* amorphous Si3N4 with 4.3×10¹⁴ cm⁻² NH2 and 4.3×10¹⁴ cm⁻² NH, reaction C4H7O2* + H* → nPrCOOH at a full inhibitor layer of butanoic acid (bound by nPrCOOH + NH2* → C4H7O2* + NH3; 4.3 per nm²), surface cell area 1.16 nm²: r2SCAN+rVV10 (remark: one patch of a glass that a learned potential made; the slab has a lower form) qB(reacting Si, TS) from Bader charge analysis 3.21 e, qB(reacting N, TS) from Bader charge analysis -2.27 e, qB(reacting H, TS) from Bader charge analysis 0.66 e
* SiO2(101) (α-cristobalite, 4.9 Si-H/nm²), reaction Si-H* + MoOCl4 → Si-(MoOCl4·H)*, surface cell area 1.63 nm²: r2SCAN+rVV10 qB(reacting Si, TS) from Bader charge analysis 3.28 e, qB(reacting H, TS) from Bader charge analysis -0.57 e, qB(reacting Mo, TS) from Bader charge analysis 2.35 e, qB(reacting O, TS) from Bader charge analysis -0.93 e